DFT results

crystal & case & functional & remark & ΔBE(Zn 2p) relative to the Zn mean in the defect-free film [eV] \\
\hline
amorphous Ga-Zn oxide (Ga:Zn = 1:2) & Zn atom (with a share of the trapped electrons; neighbours O at 1.90 and 2.13 Å; nearest metal Zn at 2.38 Å; 1.71 Å from the defect) at an O vacancy with one H 4.0 Å away (charge -1; as H on metal; the missing O was bonded to 1 Ga and 2 Zn; the metals nearest to the vacant site are Zn at 1.4 Å, Zn at 1.7 Å, Ga at 2.1 Å, Ga at 3.1 Å and Zn at 3.2 Å) & HSE06 ΔSCF on r²SCAN geometries & not checked against measurements; a learned potential made the glass; metals trap two of the electrons, and in HSE06 such forms are almost never as stable as charge +1; without the cell's charged background, about 0.2 eV higher per unit of positive charge & -0.03 \\